Computed values

Within r2SCAN+rVV10, a GaBiO$_{3}$(010) slab (space group Pmc2$_{1}$) (17.6 Å thick film) is found to have an ionization potential of 5.49 eV.